r²SCAN predicts that an O atom (bonded to 2 In and 2 Zn; 3.20 Å from the defect) at interstitial H (charge -1; as a hydroxyl; nearest metals Zn at 2.5 Å, Zn at 2.6 Å, Zn at 2.7 Å, In at 2.9 Å and Zn at 3.2 Å) in amorphous In-Zn oxide (In:Zn = 1:1) (remark: not checked against measurements; a learned potential made the glass; it may ionize in a larger cell; metals trap two of the electrons, and in HSE06 such forms are almost never as stable as charge +1; without the cell's charged background, about 0.2 eV higher per unit of positive charge; with the core hole its sign may differ) has an initial-state contribution to the O 1s binding energy shift from the average over O atoms in the defect-free film of 0.36 eV and a defect-induced initial-state shift in the O 1s binding energy of the same atom of -0.05 eV.
r²SCAN gives an O atom (bonded to 3 In and 1 Ga; 2.42 Å from the defect) at interstitial H (charge -1; as H on metal; nearest metals Ga at 1.7 Å, In at 1.9 Å, In at 2.3 Å, Zn at 3.2 Å and Ga at 3.5 Å) in amorphous In-Ga-Zn-O (In:Ga:Zn = 3:1:2) (remark: not checked against measurements; a learned potential made the glass; usually not the lowest form at this charge; without the cell's charged background, about 0.2 eV higher per unit of positive charge; with the core hole its sign may differ) an initial-state contribution to the O 1s binding energy shift from the average over O atoms in the defect-free film of -0.15 eV and a defect-induced initial-state shift in the O 1s binding energy of the same atom of -0.11 eV.
r²SCAN gives an O atom (bonded to 2 Ga and 2 Zn; to 2 Ga and 1 Zn without the defect; 3.88 Å from the defect) at interstitial H (charge -1; as a hydroxyl; nearest metals Zn at 2.4 Å, Zn at 2.4 Å, Zn at 2.4 Å, Ga at 2.6 Å and In at 2.7 Å) in amorphous In-Ga-Zn-O (In:Ga:Zn = 1:3:2) (remark: not checked against measurements; a learned potential made the glass; metals trap two of the electrons, and in HSE06 such forms are almost never as stable as charge +1; includes a lasting rearrangement of the glass; without the cell's charged background, about 0.2 eV higher per unit of positive charge; with the core hole its sign may differ) an initial-state contribution to the O 1s binding energy shift from the average over O atoms in the defect-free film of 0.72 eV and a defect-induced initial-state shift in the O 1s binding energy of the same atom of 0.75 eV.
r²SCAN gives an O atom (bonded to 1 In and 2 Ga; 3.28 Å from the defect) at an O vacancy holding one H (charge -1; as H on metal; the missing O was bonded to 2 Ga and 1 Zn; nearest metals Zn at 1.6 Å, Ga at 1.7 Å, Ga at 1.9 Å, Ga at 3.2 Å and Ga at 3.2 Å) in amorphous In-Ga-Zn-O (In:Ga:Zn = 1:4:1) (remark: not checked against measurements; a learned potential made the glass; metals trap two of the electrons, and in HSE06 such forms are almost never as stable as charge +1; without the cell's charged background, about 0.2 eV higher per unit of positive charge; with the core hole its sign may differ) an initial-state contribution to the O 1s binding energy shift from the average over O atoms in the defect-free film of -0.67 eV and a defect-induced initial-state shift in the O 1s binding energy of the same atom of -0.02 eV.
r²SCAN gives an O atom (bonded to 1 Ga and 2 Zn; to 1 In, 1 Ga and 2 Zn without the defect; 3.37 Å from the defect) at an O vacancy (charge 0; the missing O was bonded to 3 In and 1 Zn; nearest metals In at 1.7 Å, Zn at 1.8 Å, In at 2.1 Å, In at 2.6 Å and Zn at 3.5 Å) in amorphous In-Ga-Zn-O (In:Ga:Zn = 2:1:2) (remark: not checked against measurements; a learned potential made the glass; with the core hole its sign may differ) an initial-state contribution to the O 1s binding energy shift from the average over O atoms in the defect-free film of 0.34 eV and a defect-induced initial-state shift in the O 1s binding energy of the same atom of -0.08 eV.
r²SCAN predicts that an O atom (bonded to 3 Ga; 3.27 Å from the defect) at interstitial H (charge -1; as a hydroxyl; nearest metals Ga at 2.5 Å, Ga at 2.6 Å, In at 2.8 Å, In at 3.0 Å and In at 3.1 Å) in amorphous In-Ga-O with In:Ga = 1:2 (remark: not checked against measurements; a learned potential made the glass; metals trap two of the electrons, and in HSE06 such forms are almost never as stable as charge +1; includes a lasting rearrangement of the glass; without the cell's charged background, about 0.2 eV higher per unit of positive charge; with the core hole its sign may differ) has an initial-state contribution to the O 1s binding energy shift from the average over O atoms in the defect-free film of -0.60 eV and a defect-induced initial-state shift in the O 1s binding energy of the same atom of -0.18 eV.
r²SCAN predicts that an O atom (bonded to 1 In, 1 Ga and 2 Zn; 2.62 Å from the defect) at an O vacancy holding two H (charge 0; as two H on metals; the missing O was bonded to 2 In, 1 Ga and 1 Zn; nearest metals In at 2.0 Å, Ga at 2.3 Å, Zn at 2.6 Å, In at 2.6 Å and Zn at 3.5 Å) in a-InGaZnO4 at a low density of 4.75 g/cm³ (remark: not checked against measurements; a learned potential made the glass; includes a lasting rearrangement of the glass; with the core hole its sign may differ) has an initial-state contribution to the O 1s binding energy shift from the average over O atoms in the defect-free film of 0.65 eV and a defect-induced initial-state shift in the O 1s binding energy of the same atom of 0.34 eV.
r²SCAN gives an O atom (bonded to 4 Zn; 3.04 Å from the defect) at an O vacancy holding one H (charge +1; as H on metal; the missing O was bonded to 4 Zn; nearest metals Zn at 1.9 Å, Zn at 2.0 Å, Zn at 2.2 Å, Zn at 2.3 Å and Zn at 2.7 Å) in amorphous In-Zn-O with In:Zn = 1:5 (remark: not checked against measurements; a learned potential made the glass; without the cell's charged background, about 0.2 eV higher per unit of positive charge; with the core hole its sign may differ) an initial-state contribution to the O 1s binding energy shift from the average over O atoms in the defect-free film of 0.16 eV and a defect-induced initial-state shift in the O 1s binding energy of the same atom of 0.16 eV.
r²SCAN gives an O atom (bonded to 1 Ga and 3 Zn; 3.28 Å from the defect) at an O vacancy (charge 0; the missing O was bonded to 3 Zn; nearest metals Zn at 1.6 Å, Zn at 1.7 Å, Zn at 2.1 Å, Zn at 3.0 Å and Zn at 3.0 Å) in amorphous In-Ga-Zn-O (In:Ga:Zn = 1:1:4) (remark: not checked against measurements; a learned potential made the glass; with the core hole its sign may differ) an initial-state contribution to the O 1s binding energy shift from the average over O atoms in the defect-free film of -0.18 eV and a defect-induced initial-state shift in the O 1s binding energy of the same atom of -0.04 eV.
r²SCAN gives an O atom (bonded to 2 In and 1 Ga; 2.68 Å from the defect) at interstitial H (charge -1; as H on metal; nearest metals In at 1.8 Å, Zn at 2.7 Å, In at 2.9 Å, In at 3.3 Å and Ga at 3.3 Å) in amorphous In-Ga-Zn-O (In:Ga:Zn = 10:1:1) (remark: not checked against measurements; a learned potential made the glass; the structure isn't a minimum in HSE06; usually not the lowest form at this charge; without the cell's charged background, about 0.2 eV higher per unit of positive charge; with the core hole its sign may differ) an initial-state contribution to the O 1s binding energy shift from the average over O atoms in the defect-free film of 0.10 eV and a defect-induced initial-state shift in the O 1s binding energy of the same atom of -0.05 eV.
r²SCAN predicts that an O atom (bonded to 2 In and 2 Zn; 2.81 Å from the defect) at interstitial H (charge -1; as H on metal; nearest metals Zn at 1.7 Å, Ga at 1.8 Å, In at 2.6 Å, Ga at 3.0 Å and Zn at 3.0 Å) in amorphous In-Ga-Zn oxide (In:Ga:Zn = 2:1:3) (remark: not checked against measurements; a learned potential made the glass; usually not the lowest form at this charge; without the cell's charged background, about 0.2 eV higher per unit of positive charge; with the core hole its sign may differ) has an initial-state contribution to the O 1s binding energy shift from the average over O atoms in the defect-free film of 0.03 eV and a defect-induced initial-state shift in the O 1s binding energy of the same atom of -0.13 eV.
r²SCAN gives an O atom (bonded to 2 In and 1 Zn; 2.89 Å from the defect) at an O vacancy with one H 2.5 Å away (charge -1; as H on metal; the missing O was bonded to 3 In and 1 Zn; the metals nearest to the vacant site are In at 1.6 Å, In at 1.8 Å, Zn at 2.7 Å, In at 2.7 Å and In at 3.3 Å) in amorphous In-Ga-Zn-O (In:Ga:Zn = 5:1:3) (remark: not checked against measurements; a learned potential made the glass; metals trap two of the electrons, and in HSE06 such forms are almost never as stable as charge +1; without the cell's charged background, about 0.2 eV higher per unit of positive charge; with the core hole its sign may differ) an initial-state contribution to the O 1s binding energy shift from the average over O atoms in the defect-free film of -0.56 eV and a defect-induced initial-state shift in the O 1s binding energy of the same atom of 0.00 eV.
r²SCAN gives an O atom (bonded to 2 Ga and 1 Zn; 3.77 Å from the defect) at interstitial H (charge -1; as a hydroxyl; nearest metals Ga at 2.5 Å, Zn at 2.5 Å, Zn at 2.5 Å, Ga at 3.0 Å and Ga at 3.0 Å) in amorphous Ga-Zn-O with Ga:Zn = 2:1 (remark: not checked against measurements; a learned potential made the glass; metals trap two of the electrons; includes a lasting rearrangement of the glass; without the cell's charged background, about 0.2 eV higher per unit of positive charge; with the core hole its sign may differ) an initial-state contribution to the O 1s binding energy shift from the average over O atoms in the defect-free film of -0.12 eV and a defect-induced initial-state shift in the O 1s binding energy of the same atom of 0.06 eV.
r²SCAN gives an O atom (bonded to 2 Ga and 2 Zn; 3.03 Å from the defect) at an O vacancy holding two H (charge 0; as two H on metals; the missing O was bonded to 2 In and 2 Ga; nearest metals Ga at 2.2 Å, In at 2.3 Å, In at 2.4 Å, Ga at 2.5 Å and In at 3.4 Å) in amorphous In-Ga-Zn oxide (In:Ga:Zn = 2:3:1) (remark: not checked against measurements; a learned potential made the glass; with the core hole its sign may differ) an initial-state contribution to the O 1s binding energy shift from the average over O atoms in the defect-free film of 0.57 eV and a defect-induced initial-state shift in the O 1s binding energy of the same atom of -0.07 eV.
r²SCAN predicts that an O atom (bonded to 1 Ga and 2 Zn; 2.87 Å from the defect) at an O vacancy holding two H (charge 0; as two H on metals; the missing O was bonded to 1 Ga and 3 Zn; nearest metals Ga at 1.7 Å, Zn at 2.2 Å, Zn at 2.4 Å, Zn at 2.5 Å and Zn at 3.3 Å) in amorphous Ga-Zn-O with Ga:Zn = 1:2 (remark: not checked against measurements; a learned potential made the glass; includes a lasting rearrangement of the glass; with the core hole its sign may differ) has an initial-state contribution to the O 1s binding energy shift from the average over O atoms in the defect-free film of 0.17 eV and a defect-induced initial-state shift in the O 1s binding energy of the same atom of -0.12 eV.
r²SCAN predicts that an O atom (bonded to 3 In and 1 Zn; 3.72 Å from the defect) at an O vacancy holding two H (charge +2; as one H on metal and a hydroxyl; the missing O was bonded to 4 In; nearest metals In at 1.9 Å, In at 2.4 Å, In at 2.5 Å, In at 2.9 Å and Zn at 3.5 Å) in amorphous In-Zn-O with In:Zn = 2:1 (remark: not checked against measurements; a learned potential made the glass; without the cell's charged background, about 0.2 eV higher per unit of positive charge; with the core hole its sign may differ) has an initial-state contribution to the O 1s binding energy shift from the average over O atoms in the defect-free film of 0.20 eV and a defect-induced initial-state shift in the O 1s binding energy of the same atom of 0.07 eV.
r²SCAN predicts that an O atom (of a hydroxyl; neighbours Zn at 1.97 Å (which has 5 O), Zn at 2.16 Å (4 O), In at 2.22 Å (6 O); H at 0.984 Å; 0.98 Å from the defect) at interstitial H (charge +1; as a hydroxyl; nearest metals Zn at 2.4 Å, In at 2.5 Å, Zn at 2.5 Å, Ga at 2.6 Å and Zn at 2.7 Å) in amorphous In-Ga-Zn-O (In:Ga:Zn = 3:2:1) (remark: not checked against measurements; a learned potential made the glass; without the cell's charged background, about 0.2 eV higher per unit of positive charge; with the core hole its sign may differ) has an initial-state contribution to the O 1s binding energy shift from the average over O atoms in the defect-free film of 1.02 eV and a defect-induced initial-state shift in the O 1s binding energy of the same atom of 1.33 eV.
r²SCAN predicts that an O atom (bonded to 4 In; 3.29 Å from the defect) at interstitial H (charge -1; as a hydroxyl; nearest metals In at 2.5 Å, In at 2.5 Å, In at 2.6 Å, In at 2.9 Å and In at 2.9 Å) in amorphous In-Zn-O with In:Zn = 5:1 (remark: not checked against measurements; a learned potential made the glass; the structure isn't a minimum in HSE06; it may ionize in a larger cell; metals trap two of the electrons, and in HSE06 such forms are almost never as stable as charge +1; includes a lasting rearrangement of the glass; without the cell's charged background, about 0.2 eV higher per unit of positive charge; with the core hole its sign may differ) has an initial-state contribution to the O 1s binding energy shift from the average over O atoms in the defect-free film of 0.60 eV and a defect-induced initial-state shift in the O 1s binding energy of the same atom of 0.00 eV.
r²SCAN predicts that an O atom (bonded to 4 In; 3.71 Å from the defect) at interstitial H (charge -1; as a hydroxyl; nearest metals In at 2.6 Å, In at 2.7 Å, In at 2.7 Å, In at 2.9 Å and In at 2.9 Å) in amorphous In2O3 (remark: not checked against measurements; a learned potential made the glass; metals trap two of the electrons, and in HSE06 such forms are almost never as stable as charge +1; includes a lasting rearrangement of the glass; without the cell's charged background, about 0.2 eV higher per unit of positive charge; with the core hole its sign may differ) has an initial-state contribution to the O 1s binding energy shift from the average over O atoms in the defect-free film of -0.27 eV and a defect-induced initial-state shift in the O 1s binding energy of the same atom of -0.15 eV.
r²SCAN predicts that an O atom (bonded to 1 Ga and 3 Zn; 3.94 Å from the defect) at interstitial H (charge -1; as a hydroxyl; nearest metals Ga at 2.4 Å, Zn at 2.5 Å, Zn at 2.5 Å, Ga at 2.8 Å and Ga at 3.0 Å) in amorphous Ga-Zn-O with Ga:Zn = 1:1 (remark: not checked against measurements; a learned potential made the glass; metals trap two of the electrons; without the cell's charged background, about 0.2 eV higher per unit of positive charge; with the core hole its sign may differ) has an initial-state contribution to the O 1s binding energy shift from the average over O atoms in the defect-free film of 0.36 eV and a defect-induced initial-state shift in the O 1s binding energy of the same atom of 0.08 eV.
r²SCAN predicts that an O atom (bonded to 2 In and 1 Ga; 3.78 Å from the defect) at an O vacancy (charge 0; the missing O was bonded to 3 In; nearest metals In at 1.7 Å, In at 2.0 Å, In at 2.2 Å, In at 3.2 Å and In at 3.3 Å) in amorphous In-Ga-O with In:Ga = 2:1 (remark: not checked against measurements; a learned potential made the glass; with the core hole its sign may differ) has an initial-state contribution to the O 1s binding energy shift from the average over O atoms in the defect-free film of -0.03 eV and a defect-induced initial-state shift in the O 1s binding energy of the same atom of 0.10 eV.
r²SCAN gives an O atom (bonded to 1 In and 3 Ga; 3.86 Å from the defect) at an O vacancy holding two H (charge +2; as one H on metal and a hydroxyl; the missing O was bonded to 3 Ga; nearest metals Ga at 1.8 Å, Ga at 2.1 Å, Ga at 2.1 Å, Ga at 3.1 Å and Ga at 3.6 Å) in amorphous In-Ga-O with In:Ga = 1:5 (remark: not checked against measurements; a learned potential made the glass; without the cell's charged background, about 0.2 eV higher per unit of positive charge; with the core hole its sign may differ) an initial-state contribution to the O 1s binding energy shift from the average over O atoms in the defect-free film of 0.72 eV and a defect-induced initial-state shift in the O 1s binding energy of the same atom of 0.30 eV.
r²SCAN predicts that an O atom (bonded to 1 In and 2 Ga; 3.02 Å from the defect) at an O vacancy with one H 2.9 Å away (charge -1; as H on metal; the missing O was bonded to 2 In, 1 Ga and 1 Zn; the metals nearest to the vacant site are In at 1.4 Å, Ga at 1.7 Å, In at 2.5 Å, Zn at 2.5 Å and In at 3.6 Å) in amorphous In-Ga-Zn-O (In:Ga:Zn = 3:1:1) (remark: not checked against measurements; a learned potential made the glass; metals trap two of the electrons, and in HSE06 such forms are almost never as stable as charge +1; without the cell's charged background, about 0.2 eV higher per unit of positive charge; with the core hole its sign may differ) has an initial-state contribution to the O 1s binding energy shift from the average over O atoms in the defect-free film of 0.08 eV and a defect-induced initial-state shift in the O 1s binding energy of the same atom of -0.09 eV.
r²SCAN gives an O atom (neighbours Ga at 1.91 Å (which has 4 O), Ga at 1.98 Å (4 O), In at 2.19 Å (5 O), In at 2.26 Å (6 O); 2.0 Å from the defect) at an O vacancy (charge +2; the missing O was bonded to 1 In and 2 Ga; nearest metals Ga at 1.8 Å, In at 2.4 Å, Ga at 2.7 Å, Ga at 3.2 Å and In at 3.6 Å) in amorphous In-Ga-Zn-O (In:Ga:Zn = 1:1:2) (remark: not checked against measurements; a learned potential made the glass; without the cell's charged background, about 0.2 eV higher per unit of positive charge; with the core hole its sign may differ) an initial-state contribution to the O 1s binding energy shift from the average over O atoms in the defect-free film of 0.90 eV and a defect-induced initial-state shift in the O 1s binding energy of the same atom of 0.92 eV.
r²SCAN gives an O atom (bonded to 2 Ga and 1 Zn; 3.25 Å from the defect) at interstitial H (charge -1; as a hydroxyl; nearest metals Ga at 2.3 Å, Ga at 2.3 Å, Zn at 3.0 Å, Ga at 3.0 Å and Ga at 3.1 Å) in amorphous Ga-Zn-O with Ga:Zn = 5:1 (remark: not checked against measurements; a learned potential made the glass; the structure isn't a minimum in HSE06; metals trap two of the electrons; without the cell's charged background, about 0.2 eV higher per unit of positive charge; with the core hole its sign may differ) an initial-state contribution to the O 1s binding energy shift from the average over O atoms in the defect-free film of -0.29 eV and a defect-induced initial-state shift in the O 1s binding energy of the same atom of 0.12 eV.
r²SCAN predicts that an O atom (bonded to 4 In; 3.38 Å from the defect) at interstitial H (charge +1; as a hydroxyl; nearest metals In at 2.4 Å, In at 2.4 Å, In at 2.8 Å, In at 2.9 Å and In at 2.9 Å) in amorphous In-Ga-O with In:Ga = 3:1 (remark: not checked against measurements; a learned potential made the glass; without the cell's charged background, about 0.2 eV higher per unit of positive charge; with the core hole its sign may differ) has an initial-state contribution to the O 1s binding energy shift from the average over O atoms in the defect-free film of -0.09 eV and a defect-induced initial-state shift in the O 1s binding energy of the same atom of 0.17 eV.
r²SCAN predicts that an O atom (of a hydroxyl; neighbours Ga at 1.88 Å (which has 4 O), In at 2.11 Å (4 O); H at 1.005 Å; 1.0 Å from the defect) at interstitial H (charge +1; as a hydroxyl; nearest metals Ga at 2.4 Å, Ga at 2.5 Å, In at 2.6 Å, Ga at 2.7 Å and In at 3.0 Å) in amorphous In-Ga-Zn-O (In:Ga:Zn = 1:2:1) (remark: not checked against measurements; a learned potential made the glass; without the cell's charged background, about 0.2 eV higher per unit of positive charge; with the core hole its sign may differ) has an initial-state contribution to the O 1s binding energy shift from the average over O atoms in the defect-free film of 0.97 eV and a defect-induced initial-state shift in the O 1s binding energy of the same atom of 1.19 eV.
r²SCAN predicts that an O atom (bonded to 2 In and 2 Zn; 2.84 Å from the defect) at an O vacancy holding two H (charge +2; as one H on metal and a hydroxyl; the missing O was bonded to 2 In and 1 Zn; nearest metals Zn at 1.9 Å, In at 2.0 Å, In at 2.0 Å, In at 3.2 Å and Zn at 3.9 Å) in amorphous In-Zn oxide (In:Zn = 1:2) (remark: not checked against measurements; a learned potential made the glass; without the cell's charged background, about 0.2 eV higher per unit of positive charge; with the core hole its sign may differ) has an initial-state contribution to the O 1s binding energy shift from the average over O atoms in the defect-free film of 0.02 eV and a defect-induced initial-state shift in the O 1s binding energy of the same atom of -0.08 eV.
PBEsol on HSE06 geometries gives the model's only O atom bonded to two Al, one In and one Zn in the amorphous Al2O3 in a stack of amorphous Al2O3 on amorphous InGaZnO4 (remark: atoms' shifts narrowly missed their lab check; one small model of the interface) an initial-state ΔE_B(O 1s) relative to the mean E_B inside amorphous Al2O3 of 0.88 eV.
r²SCAN gives an O atom (bonded to 2 In and 2 Zn; 3.70 Å from the defect) at an O vacancy holding one H (charge -1; as H on metal; the missing O was bonded to 1 In, 1 Ga and 2 Zn; nearest metals Zn at 1.5 Å, Ga at 1.7 Å, Zn at 2.0 Å, In at 2.6 Å and Ga at 3.5 Å) in amorphous In-Ga-Zn oxide (In:Ga:Zn = 1:3:6) (remark: not checked against measurements; a learned potential made the glass; metals trap two of the electrons, and in HSE06 such forms are almost never as stable as charge +1; without the cell's charged background, about 0.2 eV higher per unit of positive charge; with the core hole its sign may differ) an initial-state contribution to the O 1s binding energy shift from the average over O atoms in the defect-free film of 0.07 eV and a defect-induced initial-state shift in the O 1s binding energy of the same atom of 0.13 eV.
r²SCAN predicts that an O atom (bonded to 1 In and 2 Zn; to 1 In and 3 Zn without the defect; 3.26 Å from the defect) at interstitial H (charge -1; as a hydroxyl; nearest metals Zn at 2.3 Å, Zn at 2.4 Å, Zn at 2.5 Å, Zn at 2.5 Å and Zn at 2.5 Å) in amorphous In-Zn-O with In:Zn = 1:3 (remark: not checked against measurements; a learned potential made the glass; it may ionize in a larger cell; metals trap two of the electrons, and in HSE06 such forms are almost never as stable as charge +1; without the cell's charged background, about 0.2 eV higher per unit of positive charge; with the core hole its sign may differ) has an initial-state contribution to the O 1s binding energy shift from the average over O atoms in the defect-free film of -0.05 eV and a defect-induced initial-state shift in the O 1s binding energy of the same atom of 0.02 eV.
r²SCAN gives an O atom (bonded to 3 Ga; to 2 Ga without the defect; 3.79 Å from the defect) at an O vacancy holding one H (charge +1; as H on metal; the missing O was bonded to 3 Ga; nearest metals Ga at 1.8 Å, Ga at 2.1 Å, Ga at 2.4 Å, Ga at 3.2 Å and Ga at 3.5 Å) in amorphous Ga2O3 (remark: not checked against measurements; a learned potential made the glass; without the cell's charged background, about 0.2 eV higher per unit of positive charge; with the core hole its sign may differ) an initial-state contribution to the O 1s binding energy shift from the average over O atoms in the defect-free film of 0.43 eV and a defect-induced initial-state shift in the O 1s binding energy of the same atom of 0.17 eV.